C5H8O3S2 in P21/c, at 2 GPa by rVV10 (remark: doubtful: two programs disagree under rVV10) -> mh* (harmonic average over directions) 3.642 m₀
Be2Zn3S3Te2 in R3m, +5.4% shear deformation between [0001] and [1-100] by r2SCAN+SOC -> mh* (harmonic average over directions) 0.290 m₀
C6H4Br2S in P21/c by SG4 -> mh* (harmonic average over directions) 2.575 m₀
C18H4F4N4S4 in P-1, at 1 GPa by rVV10 -> mh* (harmonic average over directions) 1.609 m₀
hexagonal ZnTe in P63mc, [11-20] axis strained by +2%, remaining dimensions unchanged by GGA-PBEsol -> mh* (harmonic average over directions) 0.228 m₀, strain energy 2.370 meV per atom, applied uniaxial stress (σ > 0 for tension) 1.620 GPa [measured: unstrained ZnTe (zincblende, F-43m): hole mass = 0.65 m_e (300 K)]
La2Sb2O4I3Br in I4mm by rev-vdW-DF2 -> mh* (harmonic average over directions) 1.218 m₀
SrPS4 in P-1 by GGA-PBEsol -> mh* (harmonic average over directions) 0.778 m₀
CaInAlSe4 in I-4 by r²SCAN (remark: doubtful) -> mh* (harmonic average over directions) 1.303 m₀
GaAl2P3 in Cc, [100] axis strained uniaxially by +2% by GGA-PBEsol -> mh* (harmonic average over directions) 0.302 m₀, strain energy 3.145 meV per atom, applied uniaxial stress (σ > 0 for tension) 2.534 GPa
C6H4F8N2O6 in P-1, (100)-plane biaxial strain: +1.6% by r2SCAN+rVV10 (remark: doubtful) -> mh* (harmonic average over directions) 5.774 m₀
F in R-3m by LDA (remark: doubtful) -> mh* (harmonic average over directions) 4.939 m₀
MgCd3Se2Te2 in Cmm2 by LDA -> mh* (harmonic average over directions) 0.200 m₀
Cs4In4As3P in P1 by r2SCAN+SOC (remark: doubtful) -> mh* (harmonic average over directions) 1.486 m₀
CaMg5Se6 in C2/m, +1.6% biaxial strain in the (100) plane by GLLB-SC -> mh* (harmonic average over directions) 0.463 m₀
C10Br8 in P21/c by vdW-DF3-opt2 -> mh* (harmonic average over directions) 1.596 m₀
MgPb3S4 in R-3m by r²SCAN -> mh* (harmonic average over directions) 0.213 m₀
HfO2, 2D sheet by optB88-vdW -> mh* (harmonic average over directions) 1.607 m₀, in-plane ⟨Y2D⟩ 163.9 N/m
Mg2Sc2S3Te2 in P-3m1 by rev-vdW-DF2 (remark: doubtful) -> mh* (harmonic average over directions) 1.128 m₀
Ca3PClBr2 in P4/mmm, at the lattice parameters of Ca3AsClBr2 by optB88-vdW -> mh* (harmonic average over directions) 0.408 m₀
InAl2B2Sb4As in Imm2 by optPBE-vdW -> mh* (harmonic average over directions) 0.140 m₀
Pb5CdSeTe5 in P3m1, -0.8% biaxial strain in the (0001) plane by SCAN+rVV10 -> mh* (harmonic average over directions) 0.216 m₀
C12H18P2O5 in P1, pressurized to 1.5 GPa by r2SCAN+D3(BJ) -> mh* (harmonic average over directions) 0.986 m₀
CuCdGaS3 in Cm, P1 ordering, 57% unlike pairs by r²SCAN -> mh* (harmonic average over directions) 0.413 m₀, configurational energy (Cm ordering taken as zero) 14.55 meV per atom
SnGeSSe in Pm, +2.25% shear deformation between [100] and [001] by HLE16 -> mh* (harmonic average over directions) 0.829 m₀
C3H3BrN2O3 in P21/m by HISS (remark: doubtful) -> mh* (harmonic average over directions) 2.642 m₀
Cs3NaS4 in Immm by GGA-PBEsol -> mh* (harmonic average over directions) 1.134 m₀
Kr in P63/mmc by LDA -> mh* (harmonic average over directions) 1.498 m₀
NaAg2AlF6 in Fm-3m, pressurized to 1.5 GPa by GGA-PBEsol -> mh* (harmonic average over directions) 3.301 m₀
YTaN2O in P4mm by r²SCAN (remark: doubtful) -> mh* (harmonic average over directions) 0.514 m₀
SnS2 in Fd-3m, pressurized to 1 GPa by r²SCAN -> mh* (harmonic average over directions) 0.825 m₀
Ba2HgMoO6 in I4/m by GGA-PBEsol (remark: doubtful) -> mh* (harmonic average over directions) 0.709 m₀
KTaO3 in Cmmm by EV93 (remark: doubtful) -> mh* (harmonic average over directions) 2.283 m₀